{"compound": "amorphous HfO2 with 6.7 OH per nm², carrying the product of Ru(tmm)(CO)3 → Ru(tmm)(CO)2* + CO", "system": "H2 adsorbed, 1.19 nm² cell", "method": "r2SCAN+rVV10", "remark": "one patch of a glass that a learned potential made", "minimum H(molecule)–Hf(surface) distance [Å]": 3.04, "adsorbate net charge from Bader analysis [e]": 0.00}
{"compound": "the gas-phase dissociative electron attachment e⁻ + TaHF2 → TaHF + F⁻", "method": "PBE0-D3(BJ)//ωB97X-D3(BJ)", "remark": "not checked against measurements; a ground state's spin is unsure", "thermochemical threshold E_th(0 K) [eV]": 3.57}